pristine TiN(100), reaction [C8H17S]* + Mo(CO)6 → [C8H17S]Mo(CO)5* + CO at a full inhibitor layer of 1-octanethiol (bound by OctSH → C8H17S* + ½ H2; 5.6 per nm²), 10 Pa gas pressure, 1.78 nm² cell | transition-state theory on r2SCAN+rVV10 (remark: not checked against measurements; from a constrained structure, not a true saddle; the final products' energy is unknown; with estimated vibrations) | log10 of the net rate per site in s⁻¹ at 150 °C, ignoring competing reactions: -111.9 | log10 of the net rate per site in s⁻¹ at 250 °C, ignoring competing reactions: -90.9 | log10 of the net rate per site in s⁻¹ at 350 °C, ignoring competing reactions: -76.6
bare W(110), reaction Ta(NtBu)(NMe2)3 → Ta(NtBu)(NMe2)2* + NMe2* (Ta(NtBu)(NMe2)3 = (tert-butylimido)tris(dimethylamido)tantalum) at a full inhibitor layer of butanethiol (bound by BuSH → C4H9S* + ½ H2; 6.1 per nm²), less one molecule per cell,, 1.48 nm² cell, gas at 10 Pa | transition-state theory on rev-vdW-DF2//r2SCAN+rVV10 (remark: not checked against measurements; from a constrained structure, not a true saddle; the final products' energy is unknown; the reference layer relaxed to a lower form; with estimated vibrations) | log10 of the net rate per site in s⁻¹ at 150 °C, ignoring competing reactions: -74.7 | log10 of the net rate per site in s⁻¹ at 250 °C, ignoring competing reactions: -61.7 | log10 of the net rate per site in s⁻¹ at 350 °C, ignoring competing reactions: -52.9
methylated a-SiO₂ (SiOCH model) with 2.8 Si-CH₃ and 1.4 OH per nm², reaction O-H* + TiI4 → O-TiI3* + HI at a full inhibitor layer of (dimethylamino)trimethylsilane (bound by SiMe3(NMe2) + H* → SiC3H9* + C2H7N; 0.7 per nm²), slab cell with a surface area of 1.45 nm² | ωB97M-V//r2SCAN+rVV10 (remark: not checked against measurements; one patch of a glass that a learned potential made; the slab may have a lower form) | transition-state energy relative to the separated reactants: 0.45 eV | Ea from the adsorbed state: 1.17 eV | change in transition-state energy due to the inhibitor (inhibited − uninhibited, most favorable site on each): 0.53 eV | reaction energy to the adsorbed products, relative to the separated reactants: -0.35 eV | overall reaction energy, separated reactants to separated products: 0.10 eV
amorphous HfO2 with 6.7 OH per nm², tetraisopropoxohafnium adsorbed on a full inhibitor layer of bis(dimethylamino)dimethylsilane (bound by SiMe2(NMe2)2 + H* → SiC4H12N* + C2H7N; 1.7 per nm²), less one molecule per cell,, 1.19 nm² cell | transition-state theory on r2SCAN+rVV10 (remark: not checked against measurements; crowded by its periodic images; one patch of a glass that a learned potential made; with estimated vibrations) | activation energy of non-dissociative desorption at 250 °C (Arrhenius): 1.81 eV | log10(ν_des / s⁻¹) for desorption of the intact molecule at 250 °C: 23.8 | log10 of the rate coefficient for molecular desorption in s⁻¹ at 150 °C: 2.2 | log10 of the rate coefficient for molecular desorption in s⁻¹ at 250 °C: 6.4 | log10 of the rate coefficient for molecular desorption in s⁻¹ at 350 °C: 9.2